When the (110) facet of Ni₇Zn₃ (C2/m, No. 12) (10.3 Å thick layer) is calculated with HSE12s, the magnetization M is 0.64 μB/atom. We ran WC on the (110) facet of Ca₄ZnAl (P4/mmm, No. 123) (5.2 Å thick layer) and found that its WF is 2.81 eV. We ran r2SCAN on Ru₃Co₂NiCu₂ (C222, No. 21) and found that its DOS within ~0.4 eV of E_F is 0.992 states/eV per atom, its spin polarization near the Fermi level is -16.36 % and its largest local magnetic moment (spin contribution) is 1.841 μB. When the (001) facet of Sr₂AlO₄ (I4/mmm, No. 139) (12.4 Å thick layer) is calculated with HSE06, the calculated band gap E_g is 0.00 eV. We ran AM05 on a neutral As-on-Sb antisite (site 2 of 3) in Al₅As₂Sb₃ (R3m, No. 160) (40 atoms per supercell, pure elements as reference) (remark: doubtful: it includes the strain energy of another functional's geometry) and found that its E_f is -0.63 eV. When a neutral Te monovacancy (site 4 of 4) in InSb₄Te₇ (P-3m1, No. 164) (36 atoms per supercell, pure elements as reference) is calculated with rev-vdW-DF2, the E_f is 1.25 eV. We ran r2SCAN on Ta₂Sn (I4/mmm, No. 139) and found that its E_form is -0.03 eV atom⁻¹. We ran Hartree-Fock on a neutral H interstitial in Sr2PtH6 (Cmce) (36-atom cell) (remark: doubtful) and found that its total spin moment per cell is 0.000 μB and its largest local magnetic moment (spin contribution) is 0.000 μB. When the (001) surface of VMoTaO6 (P-421m) (17.1 Å film) is calculated with WC (remark: doubtful: it includes the strain energy of another functional's geometry), the surface formation energy is 2.37 J m⁻². When the (110) facet of WPt₅Cu₄ (P4/mmm, No. 123) (5.9 Å thick layer) is calculated with r2SCAN, the WF is 5.21 eV. We ran PBEsol on the (110) surface of HfNbMn2 (Fm-3m) (8.7 Å film) and found that its magnetization M is 0.47 μB/atom. We ran LDA on Sc₂Co₃Cu₄ (Fmmm, No. 69) and found that its magnetization M is 0.31 μB/atom. We ran HSE06 on the (010) surface of Cs2AgNbS4 (Fddd) (7.0 Å film) and found that its ionization potential (IP) is 5.18 eV. When a neutral Cu interstitial in ZrCl2I2 (P2/c) (30-atom cell, from the pure elements) is calculated with rVV10 (remark: doubtful), the E_f is 0.95 eV. We ran LDA on Zr₃Ir₄ (R-3, No. 148) and found that its DOS within ~0.4 eV of E_F is 0.597 states/eV per atom. We ran rVV10 on P incorporated on the Se sublattice (site 3 of 4) in NbSn₄S₆Se₄ (P3m1, No. 156) (1 of 12 replaced) and found that its ΔE_sub is 1.55 eV. When a neutral Ba vacancy in BaPt2P (I41/amd) (32-atom cell) is calculated with r2SCAN, the mean outward NN displacement Δr around the defect is 0.058 Å and the greatest distance moved by any host atom is 0.184 Å. When P incorporated on the Se sublattice (next to 3 Cu and 1 Ge) in orthorhombic copper germanium selenide (Imm2, No. 44) (1 of 15 replaced) is calculated with PBEsol (remark: doubtful: it relaxed to a cell whose proportions differ from the given one's by over 8%), the DOS within ~0.4 eV of E_F is 0.240 states/eV per atom. We ran PBEsol on the (110) facet of MnCo₅ (P4/mmm, No. 123) (3.4 Å thick layer) and found that its WF is 4.67 eV. We ran PET-OMat-S (machine-learned potential) on Pb substituting for Ba in BaOsF6 (R-3m) (1 in 4) and found that its ΔE_sub is 5.12 eV. We ran PET-MAD-S 1.6 (machine-learned potential) on the (001) surface of SrCuGe (P213) (9.7 Å film) and found that its surface formation energy is 0.87 J m⁻². We ran r2SCAN on Cs incorporated on the K sublattice in FrK₂As (Fm-3m, No. 225) (1 of 16 replaced) and found that its calculated largest eigenvalue gap in the neighborhood of the Fermi level is 1.028 eV and its calculated HOMO-LUMO energy gap ΔE_HL is 1.028 eV. When Ti₂Cu₃ (I4/mmm, No. 139) is calculated with HSE06, the calculated band gap E_g is 0.00 eV. We ran r2SCANh on Hg₂Mg₃STe₃Se (Pm, No. 6) and found that its calculated band gap E_g is 0.27 eV.